Simulation summary

Ba4CuZn3 (Pmm2) / r2SCAN / volume per atom 34.1 Å³ per atom
AuSn2P (R-3m) / r2SCAN / maximum ρλ over the transport axes 12.6 ×10⁻¹⁶ Ω m²
NdCuS2 (P21/c) / r2SCAN / C44 46.1 GPa / C55 37.9 GPa / C66 53.7 GPa / C15 4.0 GPa / C25 -1.9 GPa / C35 -5.3 GPa
hexagonal close-packed Lu / r2SCAN / Lu magnetic moment 0.32 Bohr magnetons
La3AlGe (Fmmm) / r2SCAN / plasma frequency ω_p 2.31 eV / rms band velocity at the Fermi level 3.30 ×10⁵ m/s / product of electrical resistivity ρ and carrier mean free path λ 33.1 ×10⁻¹⁶ Ω m² / minimum plasma energy ħω_p 1.53 eV / maximum plasma energy ħω_p 3.04 eV / ρλ product along the best axis 21.7 ×10⁻¹⁶ Ω m²
K3Sr2PuO6 (C2/m) / r2SCAN+U / average net Bader charge per K atom 0.81 e / average net Bader charge per Sr atom 1.56 e / average net Bader charge per Pu atom 2.51 e / average net Bader charge per O atom -1.35 e
ZrTi2Se4 (C2/m) / r2SCAN / T_ord (mean field) 281 K / Θ_CW 281 K / energy span of the magnon dispersion 270 meV
Ca5Mg4Rh4 (I4/m) / r2SCAN / E_f -0.35 eV per atom